At the SevenNet-0 (machine-learned potential) level, gallium aluminum selenide (GaAlSe3) (Cc, #9) shows a ΔE_f of -0.72 eV per atom.

At the HSE level, Zn2OSe (I-42d, #122) shows a ΔE_f of -1.10 eV per atom.

According to r²SCAN, osmium boride (Os2B3) (P6_3/mmc, #194) has a ΔE_f of -0.27 eV per atom.

At the r2SCAN+rVV10 level, Sc3BiSe4Te2 (Cm) shows a calculated direct band gap of 1.148 eV.

At the rVV10 level, PtSeTe (P-3m1, #164) (uniaxial strain ∥ [1-100]: -2.25%, transverse dimensions constant) shows a calculated E_g of 0.00 eV.

According to WC, magnesium tantalum nitride (MgTaN2) (R-3m, #166) has an average DOS within approximately ±0.2 eV of the Fermi level of 0.258 states/eV per atom and a mean Fermi velocity ⟨v_F⟩ of 6.759 10⁵ m/s.

According to LDA, Sn3As4 (I-43d) (remark: doubtful: it includes the strain energy of another functional's geometry) has a ΔE_f of 0.15 eV per atom.

According to MS2, platinum palladium nickel germanide (PtPd2NiGe2) (P-4m2, #115) (remark: doubtful: it includes the strain energy of another functional's geometry) has a ΔE_f of -0.50 eV per atom.